Computed values

HfS3SeSn(110) in Imm2, 5.2 Å thick by HSE12s → CBM depth below vacuum 4.52 eV
NNi2Si2Sr in I4/mmm, Ba_Sr, 1 in every 5 substituted by SOGGA11 → mean density of states in a window of roughly ±0.4 eV centred on E_F 0.378 states/eV per atom